First-principles data

| Formula | Symmetry | Case | Functional | Remark | Change in formation energy per unit tensile biaxial strain in the (001) plane for charge state -3 with the Fermi level at the valence band maximum [meV/%] | Strain sensitivity of the charged-state formation energy at the VBM, q = -3, uniaxial tensile stress along [100], signed per unit tensile strain [meV/%] |
|---|---|---|---|---|---|---|
| monoclinic HfO2 | P21/c | substitutional Mg on the Hf site neighboring substitutional Ti on the Hf site, ground-state configuration in each charge state | DD-r2SCAN | the pair may not be bound; the supercell may bias an open shell's anisotropy; not checked against measurements | -49 | -139 |